DFT results

[GGA-PBEsol] β-Ag2Te(0 1 0) surface [P21/c, no. 14], 8.8 Å thick layer (remark: doubtful): work function φ = 4.7 eV
[GGA-PBE] Cr2PAs(1 0 0) surface [Pmn21, no. 31], 7.8 Å thick layer (remark: doubtful): work function φ = 4.2 eV
[PW91] MoWSi4, (100)-oriented film, approximately 8 Å in thickness, {001}-oriented in the parent tetragonal frame, aluminum in place of the outermost silicon: work function φ = 3.2 eV
[GGA-PBEsol] trigonal Te(10-11) surface [P3221, no. 154], 14.8 Å thick layer: work function φ = 4.6 eV [experiment: Te (P3121): work function 4.7 eV (polycrystal, preferred literature value)]
[GGA-PBE] Cr3GeN(1 0 0) surface [P-421m, no. 113], 10.6 Å thick layer (remark: doubtful): work function φ = 3.8 eV
[GGA-PBE] CoNiGeSi [P21/m], (010) surface, 4.9 Å film: work function φ = 4.7 eV
[GGA-PBE] Ti3Se4(0001) surface [P63/m, no. 176], 3.6 Å thick layer: work function φ = 4.7 eV
[GGA-PBEsol] InScN2(1 1 0) surface [P4/mmm, no. 123], 6.8 Å thick layer: work function φ = 4.0 eV
[GGA-PBEsol] Al3CuLa, (100)-oriented film, approximately 8 Å thick: work function φ = 4.0 eV
[PBE+rVV10L] NiLiSSe(11-20) surface [P3m1, no. 156], 6.9 Å thick layer: work function φ = 4.9 eV
[GGA-PBE] VTiS2, (010)-oriented film, roughly 12 angstroms thick, using the ordered phase's crystallographic axes, outermost titanium atoms replaced by zirconium: work function φ = 3.0 eV
[LDA+SOC] Ru2Pt [Immm], (010) surface, 3.8 Å film: work function φ = 5.5 eV
[GGA-PBEsol] Ta2Te3S, nanosheet: work function φ = 5.0 eV
[GGA-PBE] VRu3Zr3Si2(10-10) surface [P-62m, no. 189], 5.7 Å thick layer: work function φ = 3.6 eV
[r²SCAN] WSiGe(0 1 0) surface [Pmmn, no. 59], 8.1 Å thick layer: work function φ = 4.5 eV
[GGA-PBE] Fe2O3(0001) surface [R-3c, no. 167], 8.9 Å thick layer: work function φ = 3.8 eV [experiment: work function 5.4 eV (α, single crystal, (0001) face, polished and annealed)]
[r²SCAN] LiHg3(0001) surface [P63/mmc, no. 194], 7.2 Å thick layer: work function φ = 3.8 eV
[GGA-PBE] Pd, (110)-oriented film, approximately 8 Å thick: work function φ = 4.8 eV
[GGA-PBEsol] NiPdSi2(1 0 0) surface [Pmn21, no. 31], 6.8 Å thick layer: work function φ = 4.7 eV
[GGA-PBEsol] PdCo(11-20) surface [P-6m2, no. 187], 9.3 Å thick layer: work function φ = 4.6 eV
[GGA-PBEsol] MnP-type CoAs(0 1 0) surface, 5.1 Å thick layer: work function φ = 4.9 eV
[r²SCAN] Al6Co(1 0 0) surface [C2/m, no. 12], 8.6 Å thick layer: work function φ = 4.2 eV
[r²SCAN] SnCuAg2(0 1 0) surface [P21/m, no. 11], 4.6 Å thick layer: work function φ = 4.4 eV
[LDA] PtSi, (010)-oriented film, approximately 7 Å thick: work function φ = 5.0 eV